(311)-oriented magnesium chromite surface (space group Fd-3m, cubic); r²SCAN+U; surface energy γ 2.08 J m⁻²
Sr2V3O9 (space group Cc), (11-1) surface; r2SCAN (remark: perhaps lowered by a distortion); surface energy γ 0.76 J m⁻²
(112)-oriented chalcopyrite MgSnSb₂ surface; r2SCAN; surface energy γ 0.48 J m⁻²
(02-21)-oriented Mn₂Fe₅Al surface (space group R-3m, rhombohedral); r2SCAN (remark: perhaps lowered by a distortion); surface energy γ 2.16 J m⁻²
RbSbTe2 (space group R-3m), (11-23) surface; r²SCAN+rVV10; surface energy γ 0.31 J m⁻²
(110)-oriented chalcopyrite CuBS₂ surface; r2SCAN; surface energy γ 0.36 J m⁻²
CoAl2 (space group Fd-3m), (111) surface, no spin; r2SCAN; surface energy γ 1.91 J m⁻²
Li13P4N10Br3 (space group Fm-3m), (311) surface; r2SCAN (remark: perhaps lowered by a distortion); surface energy γ 1.14 J m⁻²
(001)-oriented barium metaniobate surface (space group Pmma, orthorhombic); r2SCAN (remark: perhaps lowered by a distortion); surface energy γ 0.84 J m⁻²
(001)-oriented La₁₇Sc₆MoO₃₆ surface (space group P1, triclinic); r2SCAN; surface energy γ 0.97 J m⁻²
RbZnPO4 (space group P21), (20-1) surface; r2SCAN; surface energy γ 0.53 J m⁻²
MgIn2GeN4 (space group Pmn21), (210) surface; r²SCAN+rVV10; surface energy γ 1.81 J m⁻²